Q: What does r²SCAN+rVV10 with HSE06 band edges give for a ScTaO4(110) (P2/c)/LiCl(100) (Fm-3m) junction?
A: The valence-band edge of ScTaO4 above that of LiCl is -0.869 eV and the conduction-band edge of ScTaO4 above that of LiCl is -2.97 eV.

Task: estimate the r²SCAN+rVV10 result for Sr2PdO3(001) (Immm) covered by Ca(111) (Fm-3m) (remark: this method failed a lab check: work of separation).
Answer: work of separation 1.54 J/m²